First-principles data

- BN, Ti migration by the interstitial mechanism, hexagonal, charge +2, unpaired electrons: 2: RPA+ on r2SCAN's orbitals (remark: this method missed its lab check) Em in the (0 0 1) plane 0.85 eV
- rock-salt MgO, vacancy-assisted diffusion of substitutional F on O sites, charge state +1: RPA+ on r2SCAN's orbitals (remark: At the highest saddle the closed shell isn't the lowest electronic state; this method missed its lab check) Em (3D) 4.36 eV
- wurtzite AlN (space group No. 186), Brᵢ diffusion, charge state -1: HSE06 (remark: r2SCAN's barrier changed by +0.30 eV from the smaller supercell to the larger, so it may not be converged in the cell's size) Em in the (0 0 1) plane 1.22 eV
- β-N₄Si₃, Agᵢ diffusion, charge state 0, unpaired electrons: 1: RPA+ on r2SCAN's orbitals (remark: The program warned of lost_moment; this method missed its lab check) barrier height for migration in the [0 0 1] direction 0.05 eV
- fcc Ni (space group No. 225), vacancy-assisted diffusion of substitutional Cu on Ni sites: r²SCAN Em (3D) 1.23 eV, highest transition-state energy among solute hops 0.97 eV, diffusion activation energy 2.73 eV, vacancy formation energy 1.52 eV, solute-vacancy binding energy (positive = attractive) 0.02 eV; vs measured: Ni (Fm-3m): activation energy of diffusion 255 kJ/mol (for Cu)
- orthorhombic F₃Y, Hᵢ diffusion, charge state +1: RPA+ on HSE06's orbitals (remark: this method missed its lab check) Em in the (0 1 0) plane 0.38 eV
- zinc-blende GaSb, Hᵢ diffusion, charge state -1: HSE06 Em (3D) 0.95 eV
- zinc-blende AsB, Wᵢ diffusion, charge state 0: HSE06 (remark: In r2SCAN the search met a form with two or more host atoms on other elements' sites, 2.8 eV under the path's top; r2SCAN's value in the smaller cell, where this and the later corrections are taken, differs from the larger cell's by 0.29 eV; this method missed its lab check) Em (3D) 3.49 eV
- zinc-blende GaP (space group No. 216), Taᵢ diffusion, charge state 0, unpaired electrons: 1: r²SCAN (remark: The search reached its limit of time before it had tried every likely hop, so a lower path is likelier than usual; If the spin changes on the way, to 3 unpaired electrons, the barrier in r2SCAN could be as low as 1.66 eV; If the spin changes on the way, to 3 unpaired electrons, the barrier in HSE06 could be as low as 1.70 eV) Em (3D) 1.95 eV
- bulk 2H-MoS₂, Heᵢ diffusion, charge state 0: CCSD(T) embedded in RPA+ (remark: The program warned of gap_may_close; this method missed its lab check) Em in the (0 0 1) plane 0.89 eV
- pyrochlore O₇Ti₂Y₂, Y vacancy migration, ion charge: 3, path: the easiest: r2SCAN on a learned potential's paths migration barrier 2.29 eV
- corundum Al₂O₃ (space group No. 167), Hᵢ diffusion, charge state -1: r²SCAN Em (3D) 1.46 eV